Simulation summary

Sc2MnAl3 (P63/mmc) by r²SCAN -> plasma energy ħω_p 2.77 eV, RMS Fermi velocity 3.12 ×10⁵ m/s, interconnect figure of merit ρλ 21.8 ×10⁻¹⁶ Ω m², minimum unscreened plasma frequency 2.41 eV, largest principal plasma frequency 3.39 eV, ρ0λ along the best axis 14.9 ×10⁻¹⁶ Ω m²
Y3CaS4 (Pmmm) by r²SCAN -> daylight transmittance of a 10 nm film 79 %, spectral width of the hyperbolic regime 0.23 eV, mean ε2 over 800–2500 nm (interband only, no Drude term) 16
VTaO4 (P2/c) by r2SCAN+U -> principal EFG component Vzz at the Ta site 16.0 ×10²¹ V/m², EFG asymmetry parameter η at the Ta site 0.44, modulus of the tantalum nuclear quadrupole coupling e²Qq/h 1226 MHz, maximum tantalum nuclear quadrupole resonance (NQR) frequency 257 MHz, principal EFG component Vzz at the V site -8.01 ×10²¹ V/m², EFG asymmetry parameter η at the V site 0.19
Sr4CaMg (P4/mmm) by r²SCAN -> Sr–Mg nearest-neighbor distance 3.63 Å, Sr–Ca nearest-neighbor distance 4.11 Å
Pu3NaRb4O12 (Im-3m) by r²SCAN -> Pu–O nearest-neighbor distance 1.85 Å, Na–O nearest-neighbor distance 2.46 Å, Rb–O nearest-neighbor distance 3.05 Å
Rb2NpP2O8 (P-3) by r2SCAN shifted to the HSE06 gap -> refractive index in the long-wavelength limit 1.59, electronic part of the relative permittivity (εel) 2.51, n at 589 nm 1.60, birefringence Δn at long wavelengths 0.002, birefringence at 589 nm 0.001, Abbe number (νd) 53
Mn2Yb2O7 pyrochlore by r2SCAN+U -> Bader partial charge averaged over Yb sites 2.17 e, Bader partial charge averaged over Mn sites 2.04 e, Bader partial charge averaged over O sites -1.20 e
Cu2TlKCl4 (I222) by r2SCAN+rVV10 -> Cu–Cl nearest-neighbor distance 2.12 Å, K–Cl nearest-neighbor distance 3.12 Å, Tl–Cl nearest-neighbor distance 3.17 Å
Sn3GaPt4La2 (P-4m2) by r²SCAN -> enthalpy of formation -0.99 eV/atom
Ti7Sn4 (R-3m) by r²SCAN -> Ti 3d partial density of states at the Fermi level per eV per Ti atom 0.72, Sn 5s partial density of states at the Fermi level per eV per Sn atom 0.008, Sn 5p partial density of states at the Fermi level per eV per Sn atom 0.14
Ca2MnVO6 (P-1) by r2SCAN+U -> Bader partial charge averaged over Ca sites 1.61 e, Bader partial charge averaged over Mn sites 1.85 e, Bader partial charge averaged over V sites 2.38 e, Bader partial charge averaged over O sites -1.24 e
RuHfGe2 (Pbam) by r²SCAN -> volume per atom 16.1 Å^3/atom
AlGa2BiO6 (C2/c) by r²SCAN -> electron effective mass m* 1.20 mₑ
Al4NbHf (F-43m) by r²SCAN -> calculated bandgap 0.00 eV
C4H3AgN2O (P21/c) by HSE -> calculated minimum direct energy gap 4.03 eV, calculated electronic band gap Eg with SOC included 3.78 eV
ZrCu2Se2S (C2/m) by r²SCAN -> normalized first moment of the occupied S 3p projected density of states about the VBM -4.15 eV